Computed values

GGA-PBEsol run on Cl diffusion along the coherent interface of Ir(111) with Ru(0001), 1:1 surface cells in registry, relative rotation 0°, ruthenium strained by 0.5% and 0.5% (remark: the same calculation in r2SCAN missed its lab check; an idealized interface) finished: diffusion activation energy along [-101], including any defect formation = 3.96 eV, diffusion activation energy along [1-21], including any defect formation = 3.96 eV
GGA-PBEsol run on grain boundary diffusion of W in bcc Mo along the Σ5(310)[001] symmetric tilt boundary (remark: the same calculation in r2SCAN missed its lab check) finished: diffusion activation energy along [001], including any defect formation = 2.85 eV, diffusion activation energy along [1-30], including any defect formation = 3.39 eV, activation energy in the easiest direction minus the bulk value = -1.62 eV, ΔQ + E_seg for the direction of lowest activation energy, with ΔQ = Q_gb − Q_bulk = -1.61 eV
GGA-PBEsol run on intragranular diffusion of Sb in bulk Ru (remark: the same calculation in r2SCAN missed its lab check) finished: Q (formation + migration) = 5.01 eV
r²SCAN run on Mg diffusion along the Σ5 (310)[001] symmetric tilt grain boundary in fcc Rh (remark: this method missed its lab check; may depend on the cell's width) finished: diffusion activation energy along [001], including any defect formation = 1.82 eV, activation energy in the easiest direction minus the bulk value = -1.77 eV, ΔQ + E_seg for the direction of lowest activation energy, with ΔQ = Q_gb − Q_bulk = -2.25 eV
r²SCAN run on Al transport along the coincidence interface of Cu(111) with W(110), 10:8 surface cells in registry, relative rotation 5.3°, tungsten strained by -0.3% and -2.3% (remark: this method missed its lab check; an idealized interface) finished: diffusion activation energy along [-101], including any defect formation = 1.87 eV, diffusion activation energy along [1-21], including any defect formation = 1.77 eV, activation energy in the easiest direction minus the bulk value = -0.11 eV, ΔQ + E_seg for the direction of lowest activation energy, with ΔQ = Q_gb − Q_bulk = -0.32 eV
GGA-PBEsol run on B transport along the coincidence interface of Cu(111) with Ru(0001), 13:12 surface cells in registry, relative rotation 16.1°, ruthenium strained by -2.7% and -2.7% (remark: the same calculation in r2SCAN missed its lab check; an idealized interface) finished: diffusion activation energy along [-101], including any defect formation = 0.80 eV, diffusion activation energy along [1-21], including any defect formation = 0.80 eV, activation energy in the easiest direction minus the bulk value = -0.18 eV, ΔQ + E_seg for the direction of lowest activation energy, with ΔQ = Q_gb − Q_bulk = -1.80 eV
r²SCAN run on iridium diffusion along the CSL heterointerface of Rh(111) and Al-terminated α-phase Al2O3(0001), 3:1 lattice match, 30° rotation, strains of -2.2% and -2.2% in Al2O3 (remark: this method missed its lab check; an idealized interface; the cell's two interfaces act on each other across the thin layer) finished: diffusion activation energy along [-101], including any defect formation = 2.94 eV, diffusion activation energy along [1-21], including any defect formation = 2.94 eV, activation energy in the easiest direction minus the bulk value = -1.13 eV, ΔQ + E_seg for the direction of lowest activation energy, with ΔQ = Q_gb − Q_bulk = -1.18 eV
GGA-PBEsol run on intragranular diffusion of Co in bulk Cu (remark: the same calculation in r2SCAN missed its lab check) finished: Q (formation + migration) = 2.36 eV
r²SCAN run on Ti hopping along the Cu/TiN coincidence interface (Cu(111) ∥ TiN(111), N-terminated), 4:3 lattice match, 30° rotation, strains of -2.4% and -2.4% in TiN (remark: this method missed its lab check; an idealized interface) finished: diffusion activation energy along [-101], including any defect formation = 1.87 eV, diffusion activation energy along [1-21], including any defect formation = 1.87 eV, activation energy in the easiest direction minus the bulk value = 0.00 eV, ΔQ + E_seg for the direction of lowest activation energy, with ΔQ = Q_gb − Q_bulk = -2.63 eV
r²SCAN run on GB diffusion of Ti in the Σ5 (310)[001] symmetric tilt GB of fcc Ir (remark: this method missed its lab check; may depend on the cell's width) finished: diffusion activation energy along [1-30], including any defect formation = 2.56 eV, activation energy in the easiest direction minus the bulk value = -1.92 eV, ΔQ + E_seg for the direction of lowest activation energy, with ΔQ = Q_gb − Q_bulk = -2.16 eV
r²SCAN run on Ti diffusion in bulk Al (remark: this method missed its lab check) finished: Q (formation + migration) = 2.32 eV
r²SCAN run on Si diffusion along the Σ13 symmetric tilt grain boundary of bcc W with boundary plane (510) and tilt axis [001] (remark: this method missed its lab check) finished: diffusion activation energy along [001], including any defect formation = 3.67 eV